Calculated properties

When substitutional Co on the Cr site (Co_Cr) in C15 Cr2Ti (doped with 6.25% cobalt) is calculated with TM, the electronic DOS in a window of about ±0.4 eV centered on the Fermi energy is 0.741 states/eV per atom.